First-principles data

r²SCAN (VASP) run on SiC (space group P63mc), Bi on Si's site at the stacking fault (4,1) on (0001), 4H polytype, Zhdanov numbers counted towards the Si face, charge +1 (remark: not checked against measurements; uncertain by about 0.005 eV from the potential step across the fault) finished: segregation energy (on the site nearest the fault plane, negative if bound, from the bulk's hexagonal site, from the side of the polar fault on which the guest's energy is lower) = 0.145 eV, segregation energy (on the lowest site near the fault, negative if bound, from the bulk's hexagonal site, from the side of the polar fault on which the guest's energy is lower) = 0.070 eV
r²SCAN+rVV10 run on coherent Co film on TiN(111) whose next N plane is entirely O (remark: this method missed its lab check on wetting; an idealized termination; the reference is hcp Co, though this method puts fcc lower) finished: energy cost per film atom of growing monolayer 1 from strain-free bulk metal (negative when wetting is favoured) = 1.88 eV, energy change per atom on transferring metal from its unstrained bulk to monolayer 2 = 0.06 eV, energy change per atom on transferring metal from its unstrained bulk to monolayer 3 = 0.46 eV, change in surface energy on adding the first monolayer, relative to the bulk metal = 3.90 J/m²
optB88-vdW//rev-vdW-DF2 run on beta-ruthenium tetraphosphide (space group P-1, No. 2) (remark: not checked against measurements) finished: harmonic Gibbs free energy of formation at 200 °C from solid Ru and black phosphorus = -0.415 eV per atom, harmonic Gibbs free energy of formation at 300 °C from solid Ru and black phosphorus = -0.409 eV per atom, harmonic Gibbs free energy of formation at 400 °C from solid Ru and black phosphorus = -0.403 eV per atom
DFT-LDA run on rs-Al₀.₆₇Sc₀.₃₃N with 16.7 cation% In, stress-free, one quasi-random Al24Sc16In8N48 cell (remark: the same calculation in r2SCAN+rVV10 missed its lab check) finished: E − Ewz = 93.2 meV per formula unit
ωB97X-D3(BJ) run on gaseous BMeI⁻, singlet, anion of: iodo(methyl)boron finished: r(B-C) = 1.600 angstrom, r(B-I) = 2.451 angstrom, C-B-I bond angle = 100 °
r2SCAN meta-GGA run on amorphous InGaZnO4 of low density (5.24 g/cm³), Ga atom (bonded to 4 O at 1.83 to 1.86 Å), defect-free, quenched sample 8 (remark: such values missed their lab check; a learned potential made the glass) finished: ⁷¹Ga quadrupolar coupling constant C_Q = -12.5 MHz, electric field gradient asymmetry parameter = 0.68
transition-state theory on rev-vdW-DF2//r²SCAN+rVV10 run on bare (111) face of copper, reaction C5H9O2* + H2O → tBuCOOH + OH* at a full inhibitor layer of pivalic acid (bound by tBuCOOH → C5H9O2* + ½ H2; 3.4 per nm²), 1.48 nm² cell, gas at 10 Pa (remark: r2SCAN+rVV10 missed its lab check on layers' densities and losses) finished: Arrhenius-form activation energy for release of the gaseous product from the surface at 250 °C = 0.72 eV, log10[k_des(product) (s⁻¹)] at 250 °C = 10.9
r²SCAN on r²SCAN+rVV10 geometries run on amorphous SiO2 with 4.1 F per nm², C atom (in CH3; bonded to 3 H, and to Si of the surface) of reacted AlMe3 (split into C2H6Al (on F and O) and CH3 (on Si)), coverage 0.69 per nm² (remark: one small patch, and a learned potential made the glass; the surface is metastable, as it has a lower form; other products may be lower) finished: C Bader charge (ground state) = -0.72 e, Bader charge of C with the core hole (hole charge included) = -1.42 e, Bader electron gain ΔN of the adsorbate in response to core ionization (overestimates the transferred charge) = 0.21